monoclinic Sr-Au-Ag compound SrAuAg (space group C2/m) by DFT-PBEsol -> near-Fermi-level density of states (DOS, window half-width ≈ 0.2 eV) 0.325 states/eV per atom
Hf2CN (space group C2/m), at 1.5 GPa by DFT-PBEsol -> near-Fermi-level density of states (DOS, window half-width ≈ 0.2 eV) 0.223 states/eV per atom
monoclinic titanium vanadium molybdenum carbide Ti3VMoC5 (space group Cm) by r2SCAN+SOC -> near-Fermi-level density of states (DOS, window half-width ≈ 0.2 eV) 0.311 states/eV per atom
CaF2-type NiSi2 by DFT (LDA) -> near-Fermi-level density of states (DOS, window half-width ≈ 0.2 eV) 0.293 states/eV per atom, ⟨vF⟩ 6.624 10⁵ m/s
hexagonal La-Ag-Al compound LaAg3Al2 (space group P6/mmm) by hybrid DFT (HSE06) -> near-Fermi-level density of states (DOS, window half-width ≈ 0.2 eV) 0.473 states/eV per atom
tetragonal Y-Cu-Zn-In compound YCuZnIn2 (space group I4mm), using the YCuZnAl2 cell parameters by DFT (LDA) -> near-Fermi-level density of states (DOS, window half-width ≈ 0.2 eV) 0.379 states/eV per atom
monoclinic ruthenium silicide RuSi (space group P21/c), using the FeSi cell parameters by DFT (r2SCAN) -> near-Fermi-level density of states (DOS, window half-width ≈ 0.2 eV) 0.384 states/eV per atom
rhombohedral CuIn4Sb4S (space group R3m) by DFT-PBEsol -> near-Fermi-level density of states (DOS, window half-width ≈ 0.2 eV) 0.491 states/eV per atom
tetragonal barium lanthanum manganese sulfide BaLaMn2S5 (space group P4/mmm), P = 8 GPa by DFT-PBEsol -> near-Fermi-level density of states (DOS, window half-width ≈ 0.2 eV) 0.367 states/eV per atom, spin polarization around the Fermi energy -14.59 %, largest on-site spin moment 2.874 μB, magnetocrystalline anisotropy per atom (positive favours an easy axis over an easy plane) -0.018 meV/atom, MAE per unit volume (positive for easy-axis anisotropy) -0.157 MJ/m³, atomic orbital magnetic moment (most magnetic element) 0.011 μB
Y2CoPdC (space group P4/mmm), +1% biaxial strain in the (001) plane by BEEF-vdW -> near-Fermi-level density of states (DOS, window half-width ≈ 0.2 eV) 0.502 states/eV per atom, total energy per atom referenced to zero strain 2.648 meV/atom, average in-plane stress (tensile positive) 2.389 GPa
tetragonal Hf-Pd compound HfPd8 (space group I4/mmm) by AM05 -> near-Fermi-level density of states (DOS, window half-width ≈ 0.2 eV) 0.970 states/eV per atom
monoclinic Pd-Cu-Au compound Pd2Cu3Au3 (space group P2/m) by vdW-DF-cx -> near-Fermi-level density of states (DOS, window half-width ≈ 0.2 eV) 0.423 states/eV per atom